crystal  symmetry  method  remark  result  lab value
tetragonal As4CdSi2Zn  I-4  Boltzmann equation in r2SCAN+rVV10  -  ratio of the best direction's lattice thermal conductivity to the worst's at 300 K by the Boltzmann equation in r2SCAN 1.13; lattice thermal conductivity in its worst direction at 300 K by the Boltzmann equation in r2SCAN 10.00 W/(m K); mean width of the phonons, as a share of their frequency, in r2SCAN with dispersion forces at 300 K 0.7 %; mean lattice thermal conductivity at 300 K by the Boltzmann equation in r2SCAN 10.89 W/(m K)  -
monoclinic Mn5O8  C2/m  Boltzmann equation in r2SCAN  without scattering by spins  ratio of the best direction's lattice thermal conductivity to the worst's at 300 K by the Boltzmann equation in r2SCAN 1.77; lattice thermal conductivity in its worst direction at 300 K by the Boltzmann equation in r2SCAN 8.35 W/(m K); mean lattice thermal conductivity in r2SCAN at 300 K 12.4 W/(m K)  -
orthorhombic GeLa2P  Cmcm  Boltzmann equation in r2SCAN  without scattering by electrons; metallic, and in good metals electrons carry most of the heat; the lattice part leaves out scattering by electrons, so may be too high  ratio of the best direction's lattice thermal conductivity to the worst's at 300 K by the Boltzmann equation in r2SCAN 2.85; lattice thermal conductivity in its worst direction at 300 K by the Boltzmann equation in r2SCAN 2.37 W/(m K); mean lattice thermal conductivity in r2SCAN at 300 K 4.69 W/(m K)  -
TeZn  -  Boltzmann equation in r2SCAN  -  ratio of the best direction's lattice thermal conductivity to the worst's at 300 K by the Boltzmann equation in r2SCAN 1.00; lattice thermal conductivity in its worst direction at 300 K by the Boltzmann equation in r2SCAN 18.97 W/(m K); mean width of the phonons, as a share of their frequency, in r2SCAN at 300 K 1.0 %; mean lattice thermal conductivity at 300 K by the Boltzmann equation in r2SCAN 18.97 W/(m K)  thermal conductivity = 0.18 W/(cm K) (cubic, 300 K)
tetragonal InO4Pd2  I41/a  Boltzmann equation in r2SCAN  without scattering by electrons; metallic, and in good metals electrons carry most of the heat; the lattice part leaves out scattering by electrons, so may be too high  ratio of the best direction's lattice thermal conductivity to the worst's at 300 K by the Boltzmann equation in r2SCAN 1.47; lattice thermal conductivity in r2SCAN at 300 K in the worst direction 4.82 W/(m K); mean lattice thermal conductivity at 300 K by the Boltzmann equation in r2SCAN 6.32 W/(m K)  -
tetragonal InLa2O2  I4/mmm  Boltzmann equation in r2SCAN  without scattering by spins  ratio of the best direction's lattice thermal conductivity to the worst's at 300 K by the Boltzmann equation in r2SCAN 3.65; lattice thermal conductivity in its worst direction at 300 K by the Boltzmann equation in r2SCAN 1.17 W/(m K); mean lattice thermal conductivity in r2SCAN at 300 K 3.25 W/(m K)  -
tetragonal SeSiY2  I41/amd  Boltzmann equation in r2SCAN  without scattering by electrons; metallic, and in good metals electrons carry most of the heat; the lattice part leaves out scattering by electrons, so may be too high  ratio of the best direction's lattice thermal conductivity to the worst's at 300 K by the Boltzmann equation in r2SCAN 1.16; lattice thermal conductivity in its worst direction at 300 K by the Boltzmann equation in r2SCAN 19.48 W/(m K); mean lattice thermal conductivity at 300 K by the Boltzmann equation in r2SCAN 21.50 W/(m K); mean lattice thermal conductivity in r2SCAN at 300 K in grains of 20 nm 5.78 W/(m K)  -
trigonal InPt2Se3  P-3m1  Boltzmann equation in r2SCAN  without scattering by electrons; metallic, and in good metals electrons carry most of the heat; the lattice part leaves out scattering by electrons, so may be too high  ratio of the best direction's lattice thermal conductivity to the worst's at 300 K by the Boltzmann equation in r2SCAN 3.26; lattice thermal conductivity in its worst direction at 300 K by the Boltzmann equation in r2SCAN 0.93 W/(m K); mean lattice thermal conductivity in r2SCAN at 300 K 2.3 W/(m K)  -
Mg2GeO4  Fd-3m  Boltzmann equation in r2SCAN  -  ratio of the best direction's lattice thermal conductivity to the worst's at 300 K by the Boltzmann equation in r2SCAN 1.00; lattice thermal conductivity in its worst direction at 300 K by the Boltzmann equation in r2SCAN 34.25 W/(m K); mean width of the phonons, as a share of their frequency, in r2SCAN at 300 K 0.8 %; mean lattice thermal conductivity at 300 K by the Boltzmann equation in r2SCAN 34.25 W/(m K)  -
cubic CaGd2O4  Fd-3m  Boltzmann equation in r2SCAN  without scattering by spins  ratio of the best direction's lattice thermal conductivity to the worst's at 300 K by the Boltzmann equation in r2SCAN 1.00; lattice thermal conductivity in its worst direction at 300 K by the Boltzmann equation in r2SCAN 12.12 W/(m K); mean lattice thermal conductivity in r2SCAN at 300 K 12.12 W/(m K)  -
monoclinic Cu6S8Se4Sn3Zn3  Cm  Boltzmann equation in r2SCAN  -  ratio of the best direction's lattice thermal conductivity to the worst's at 300 K by the Boltzmann equation in r2SCAN 1.29; lattice thermal conductivity in its worst direction at 300 K by the Boltzmann equation in r2SCAN 5.96 W/(m K); mean width of the phonons, as a share of their frequency, at 300 K by the Boltzmann equation in r2SCAN 2.33 %; mean lattice thermal conductivity in r2SCAN at 300 K 6.79 W/(m K)  -
trigonal As2Gd3Te  P-3m1  Boltzmann equation in r2SCAN  without scattering by electrons or spins; metallic, and in good metals electrons carry most of the heat; the lattice part leaves out scattering by electrons, so may be too high  ratio of the best direction's lattice thermal conductivity to the worst's at 300 K by the Boltzmann equation in r2SCAN 1.08; lattice thermal conductivity in its worst direction at 300 K by the Boltzmann equation in r2SCAN 11.05 W/(m K); mean lattice thermal conductivity in r2SCAN at 300 K 11.6 W/(m K)  -
tetragonal CrO4Ta  I41md  Boltzmann equation in r2SCAN  without scattering by spins  ratio of the best direction's lattice thermal conductivity to the worst's at 300 K by the Boltzmann equation in r2SCAN 1.15; lattice thermal conductivity in its worst direction at 300 K by the Boltzmann equation in r2SCAN 14.69 W/(m K); mean lattice thermal conductivity at 300 K by the Boltzmann equation in r2SCAN 15.42 W/(m K)  -
trigonal ordered Mg0.8Cd0.2Se  P3m1  Boltzmann equation in r2SCAN+rVV10  -  ratio of the best direction's lattice thermal conductivity to the worst's at 300 K by the Boltzmann equation in r2SCAN 2.74; lattice thermal conductivity in its worst direction at 300 K by the Boltzmann equation in r2SCAN 3.66 W/(m K); mean width of the phonons, as a share of their frequency, at 300 K by the Boltzmann equation in r2SCAN 1.10 %; mean lattice thermal conductivity at 300 K by the Boltzmann equation in r2SCAN 7.90 W/(m K); mean lattice thermal conductivity in r2SCAN with dispersion forces at 300 K in grains of 20 nm 2.56 W/(m K)  -
tetragonal As2HgSn  I-42d  Boltzmann equation in r2SCAN  without scattering by electrons  ratio of the best direction's lattice thermal conductivity to the worst's at 300 K by the Boltzmann equation in r2SCAN 1.08; lattice thermal conductivity in its worst direction at 300 K by the Boltzmann equation in r2SCAN 1.03 W/(m K); mean lattice thermal conductivity at 300 K by the Boltzmann equation in r2SCAN 1.06 W/(m K)  -
stannite CdCu2SiTe4  I-42m  Boltzmann equation in r2SCAN  -  ratio of the best direction's lattice thermal conductivity to the worst's at 300 K by the Boltzmann equation in r2SCAN 1.28; lattice thermal conductivity in its worst direction at 300 K by the Boltzmann equation in r2SCAN 4.12 W/(m K); mean width of the phonons, as a share of their frequency, at 300 K by the Boltzmann equation in r2SCAN 1.51 %; mean lattice thermal conductivity in r2SCAN at 300 K 4.9 W/(m K)  -